Si, doped with 10^20.25 cm⁻³ Ga, grown at 900 °C with 10^0 bar of hydrogen, annealed at 725 °C was studied in VASP (PBEsol with hybrid band edges), where its decimal logarithm of the hole number density per cubic centimetre equals 20.24, its acceptor ionization energy equals 0.0431 eV and its supersaturation (μ − μ_sat) equals 0.378 eV.

intermetallic Zr2Ir(105) (I4/mmm, tetragonal) was studied in DFT-PBE, where its γ_surf equals 1.75 J m⁻².

ZnGaAlSe4 (zinc gallium aluminum selenide) (I-4, tetragonal) was studied in r2SCAN+rVV10, where its atomic volume equals 23.7 Å³/atom.

lead hafnium oxide (R3c, rhombohedral) was studied in DFT (r2SCAN), where its self-trapping energy EST of a hole equals 0.25 eV and its self-trapped hole level depth equals 1.01 eV.

Within DFT (r2SCAN), LaNi2Ge2 (lanthanum nickel germanide) (I4/mmm, tetragonal) is found to have a mass density of 7.70 g/cm³, an energy relative to the most stable decomposition products of -25 meV atom⁻¹, a cohesive energy per atom of 4.90 eV atom⁻¹ and a D(EF) of 0.79 per eV per atom.

Within our DFT code (PBEsol), Si: the Si(001) surface with 1 B, 1 C, 1 Si and 1 H added, structure 83571d is found to have a relative energy (starting structure = 0) of 0.19 eV.

Within DFT (r2SCAN), Fe2UGeSi (I4mm, tetragonal) is found to have an atomic volume of 16.3 Å³/atom.

Within VASP (PBEsol), the Ta Σ5(210) STGB with B segregation is found to have an interfacial energy of the grain boundary of -0.212 J m⁻², a segregation energy of the most weakly bound solute of -2.66 eV and a grain boundary expansion of 0.431 Å.